| Crystal | Space group | Theory | Eu²⁺ 5d-4f PL energy (est.) [eV] |
|---|---|---|---|
| cubic BaF<sub>2</sub> | #225 | an estimate of Eu²⁺'s light (r2SCAN+U ΔSCF and a learned potential's force constants, scaled to measurement) | 2.89 |